Computed values

[r²SCAN] cubic Al4 La17 N33 Si9 (F4̄3m, no. 216): C11 = 233 GPa, C12 = 103 GPa, C44 = 67.4 GPa